Computed values

r2SCAN ΔSCF on r2SCAN+rVV10 geometries gives a surface Hf atom (bonded to 6 O; 0.9 Å below the adsorbate-free surface's top heavy atom) beside reacted SiMe3(NHSiMe3) (split into C3H10NSi (on Hf) and C3H9Si (on O)) on pristine monoclinic HfO2(001) (coverage 0.95 per nm²) (remark: its lab check passed, but had no case like this; the surface is metastable, as it has a lower form; other products may be lower; less sure for a transition metal in a compound) a Hf 4f7/2 core-level shift with respect to the substrate line of -0.15 eV, an initial-state Hf 4f7/2 chemical shift referenced to the substrate signal of -0.25 eV and a final-state term of ΔEB(Hf 4f7/2) relative to the substrate peak of 0.10 eV.